formula & symmetry & system & functional & result \\
\hline
Al$_3$PAs$_2$ & No. 186 & lattice parameters set to Ga$_3$PAs$_2$ values & hybrid DFT (HSE06) & theoretical smallest direct gap 2.716 eV \\
1T-CrTe2 & P-3m1 & - & PBEsol+DMFT & largest lasting moment of a d shell in the paramagnet 3.179 μB; largest instantaneous moment of a d shell 3.434 μB \\